DFT results

CaCs2Te2 (Ibam) | r2SCAN+rVV10 | mean Bader charge (Cs) 0.77 e | mean Bader charge (Ca) 1.42 e | mean Bader charge (Te) -1.48 e
AuYZn11 (C2/m) | r²SCAN | mean Bader charge (Y) 1.64 e | mean Bader charge (Au) -1.08 e | mean Bader charge (Zn) -0.05 e
N2O3Zr3 (Cmcm) | r²SCAN | mean Bader charge (Zr) 2.54 e | mean Bader charge (O) -1.37 e | mean Bader charge (N) -1.75 e
InRh2Sc (P4/mmm) | r²SCAN | mean Bader charge (Sc) 1.60 e | mean Bader charge (Rh) -1.01 e | mean Bader charge (In) 0.42 e